DFT results

crystal & space group & system & theory & remark & result \\
\hline
InGaZnO4 & P2/m & W on In's site next to a vacancy of Ga, with its cations ordered, in its lowest form at each charge & DD-r2SCAN & not checked against measurements & ΔV$_{rel}$ (q = +1, E$_F$ = E$_V$) 2.5 Å3; relaxation volume at charge +1, Fermi level at the bottom of the conduction band 6.2 Å3 \\
reaction Ti(CH3NCH2)(N(CH3)2)* → Ti(N(CH3)2)* + CH3NCH2* on Si-terminated TiSi(210) (axes b < c < a) & - & - & rev-vdW-DF2 & this method missed its lab check; the saddle has no imaginary mode on a rigid slab & barrier height from the adsorbed reactant to the transition state 1.34 eV \\
H-terminated Si(111) & - & neutral As atom on Si's site, surface supercell of 1.15 nm² & HSE06-D3(BJ)//r2SCAN+rVV10 & r2SCAN+rVV10 missed its lab check & segregation energy from the eighth atomic layer to the top atomic layer (negative if favourable) 0.39 eV; segregation energy from the eighth atomic layer to the second atomic layer (negative if favourable) 0.07 eV; segregation energy from the eighth atomic layer to the third atomic layer (negative if favourable) 0.05 eV; segregation energy from the eighth atomic layer to the fourth atomic layer (negative if favourable) 0.02 eV; segregation energy from the eighth atomic layer to the top atomic layer, with that site's H gone to the gas as ½ H2 (negative if favourable) -0.68 eV \\
gas-phase dissociation TaCl5(PH3)⁺ (in loosely held pieces) → TaCl4(PH3)⁺ + Cl & - & - & ωB97M-V//ωB97X-D3(BJ) & not checked against measurements; DFT may falsely share the charge between the ion's pieces & reaction energy for dissociation at 0 K 1.08 eV \\
unimolecular decomposition of HfFCl(g) to HfF(g) and Cl(g) & - & - & CCSD(T)//ωB97X-D3(BJ) & not checked against measurements; spin-contaminated & bond dissociation energy at 0 K 4.97 eV \\
SiBr$_3$N(CH$_3$)$_2$(ads) → SiBr$_2$N(CH$_3$)$_2$(ads) + Br(ads) on Si-terminated C54-phase TiSi$_2$(111) & - & - & rev-vdW-DF2 & this method missed its lab check & barrier height from the adsorbed reactant to the transition state 0.54 eV; apparent activation barrier, referenced to the gas-phase reactant -0.20 eV \\
reaction Ti(N(CH3)2)CpN* + H* → TiCpN* + HN(CH3)2* on N/Ti-terminated TiN(100) & - & - & harmonic transition-state theory on rev-vdW-DF2 & this method missed its lab check on barriers; the saddle is only one stage's, and another may be higher; DFT didn't follow the whole path & 200 °C forward rate constant per site at unit coverages, log10(k/s⁻¹) -1.5; 300 °C forward rate constant per site at unit coverages, log10(k/s⁻¹) 1.4; 400 °C forward rate constant per site at unit coverages, log10(k/s⁻¹) 3.5 \\
AlEt3 adsorbed on 4H-SiC(0001), with one H on each top Si atom & - & not dissociated, surface concentration 1.02E14 cm-2 & ωB97M-V//r2SCAN+rVV10 & not checked against measurements; counts from the monomer, though the vapour can be largely dimers & adsorbate binding energy E$_b$ (more negative = stronger binding) -0.72 eV \\